DFT results

Calculations on BaHgSbH (P4/nmm) with r2SCAN+rVV10 yield a calculated E_gap of 0.00 eV.

With HSE, we obtain for LiGaAs2O7 (C2) a calculated E_gap of 5.07 eV.

With HSE, we obtain for cesium tetraperoxotantalate (I-42m) a calculated E_gap of 5.53 eV.

Calculations on K2Ga2Al3F13 (C2/m) with HSE yield a calculated E_gap of 3.46 eV.

Calculations on CaZrGeO5 (P-1) with HSE yield a calculated E_gap of 5.67 eV.

Calculations on Tc4Fe2GeSi (R-3m) with GGA-PBE yield a calculated E_gap of 0.00 eV.

Calculations on CsCu2P (P4/nmm) with HSE yield a calculated E_gap of 0.89 eV.

Calculations on BaTl2Bi2Se2 (R-3m) with r2SCAN+rVV10 yield a calculated E_gap of 0.00 eV.

With r2SCAN+rVV10, we obtain for MgGa2I4 (C2/m) a calculated E_gap of 2.32 eV.

With HSE, we obtain for MgIn2Se4 (P-42m) a calculated E_gap of 2.03 eV.

Calculations on TcAlSi (I4mm) with r²SCAN yield a calculated E_gap of 0.66 eV.

Calculations on GePSe (C2) with HSE yield a calculated E_gap of 2.30 eV.

With HSE, we obtain for Ra2BaI3F3 (Cmme) a calculated E_gap of 5.19 eV.

With DD-RSH-CAM with spin-orbit coupling, we obtain for Cs2Pb2ClF5 (Imm2) a calculated E_gap of 5.10 eV.

Calculations on Ag7(PO4)Te2 (R3) with HSE yield a calculated E_gap of 1.57 eV.

Calculations on tungsten difluoride dioxide (Cmcm) with HSE yield a calculated E_gap of 4.23 eV.

Calculations on gallium selenide (P-3m1) with HSE yield a calculated E_gap of 1.64 eV. As measured, GaSe (ε, P-6m2) has a band gap of 1.97 eV (single crystal, indirect, optical absorption).

With HSE, we obtain for Cs2TlBiF6 (Fm-3m) a calculated E_gap of 3.90 eV.

Calculations on Cs4NaBiSe (R3m) with HSE yield a calculated E_gap of 0.95 eV.

Calculations on Cs2Al2O3(O2) (C2/m) with HSE yield a calculated E_gap of 5.26 eV.

Calculations on In2Ga3Se3 (P-3) with r2SCAN+rVV10 yield a calculated E_gap of 0.00 eV.

With r²SCAN, we obtain for calcium pentafluoroaluminate (P2_1/m) a calculated E_gap of 7.74 eV.

Calculations on GaAl2AsSe3 (Pmm2) with r2SCAN+rVV10 yield a calculated E_gap of 1.71 eV.

With r²SCAN, we obtain for ferroelectric lithium tantalate (R3c) a calculated E_gap of 4.31 eV. As measured, LiTaO3 (R3c) has a band gap of 4.7 eV.

Calculations on tetragonal thallium fluoride (P4/nmm) with rev-vdW-DF2 yield a calculated E_gap of 2.38 eV.

Calculations on NaSnBr3 (R3c) with DD-r2SCANH with spin-orbit coupling yield a calculated E_gap of 3.68 eV.

Calculations on KGe5P7 (Pmc2_1) with HSE yield a calculated E_gap of 2.09 eV.

Calculations on yttrium sulfide (Pnma) with r²SCAN yield a calculated E_gap of 1.11 eV. In experiments on Y2S3 (monoclinic, P21/m), the band gap is 2.58 eV.

With HSE, we obtain for Ba2PbWO6 (Fm-3m) a calculated E_gap of 2.66 eV.

Calculations on Li2SiN2 (I-42d) with HSE yield a calculated E_gap of 5.79 eV.

Calculations on AsP7 (Cm) with HSE yield a calculated E_gap of 0.11 eV.

With r²SCAN, we obtain for Mg3Pt2Hg (P4/mmm) a calculated E_gap of 0.00 eV.